ZnGa2HfN4 (space group I-42m)
functional: evGW0@PBEsol
theoretical smallest valence-to-conduction band gap at the same k-point: 3.901 eV

Cl4CuLi3 (space group I-42m)
functional: SOGGA11-X
theoretical smallest valence-to-conduction band gap at the same k-point: 6.907 eV

InAl2N3 (space group Cc), on the lattice of GaAl2N3
functional: r²SCAN+SOC
theoretical smallest valence-to-conduction band gap at the same k-point: 3.141 eV

4H-silicon carbide
functional: GLLB-SC
theoretical smallest valence-to-conduction band gap at the same k-point: 4.729 eV
expt.: SiC (cubic, F-43m): smallest direct gap = 6.0 eV (300 K)

MgAl2ZrO6 (space group P-3m1)
functional: B1WC
theoretical smallest valence-to-conduction band gap at the same k-point: 3.203 eV

Br2CdCl2Cs2 (space group I4/mmm)
functional: r²SCAN+D3(BJ)-ATM
theoretical smallest valence-to-conduction band gap at the same k-point: 3.615 eV

Y3Se2SF3 (space group R32)
functional: PBEsol
theoretical smallest valence-to-conduction band gap at the same k-point: 1.432 eV

HgO5Zn4 (space group I4/m)
functional: HSE06
remark: doubtful
theoretical smallest valence-to-conduction band gap at the same k-point: 2.466 eV